r²SCAN molecular dynamics run on hydroxylated anatase TiO2(001), with 4.7 terminal OH per nm², recoil ejection of Ti(OH) from the surface, Ti(OH) launched outward along the surface normal with 16.73 eV, all its atoms at one velocity, 4 Ti-O surface bonds, Ti 2.25 Å below the highest atom, 1.28 nm² cell at 0 K, single run, the outgoing fragment being the kicked atoms with any ligands still hanging on, minus any that broke away finished: kinetic energy of the departing fragment along the normal (at 89.22 fs) = 2.22 eV, kinetic energy of the departing fragment along the normal (at 107.56 fs) = 2.75 eV, kinetic energy of the departing fragment along the normal (at 124.94 fs) = 2.11 eV
r²SCAN molecular dynamics run on m-HfO2(-111) (bare, then O exchanged for 2 Cl, 0.8/nm²), recoil ejection of HfCl2 from the surface, single trajectory, E_recoil = 17.1 eV, HfCl2 with its bridging ligands kicked collectively along the outward normal, 5 Hf–O + 3 Cl–Hf bonds to the surface, Hf depth 1.77 Å below the top atom, cell area 1.31 nm², 0 K, leaving fragment = kicked atoms + ligands still attached − any lost (remark: may be off, as the trajectory didn't conserve energy well) finished: kinetic energy of the departing fragment along the normal (at 167.02 fs) = 1.07 eV, kinetic energy of the departing fragment along the normal (at 238.08 fs) = 0.47 eV, kinetic energy of the departing fragment along the normal (at 337.06 fs) = 0.27 eV, kinetic energy of the departing fragment along the normal (at 457.06 fs) = 0.26 eV